Calculated properties

Calculations on calcite-type AlBO3 (R-3c) with r2SCAN+rVV10 yield a density of 3.62 g cm⁻³, an E_hull (compound itself excluded from the hull) of -21 meV per atom and an energy of cohesion of 6.73 eV/atom.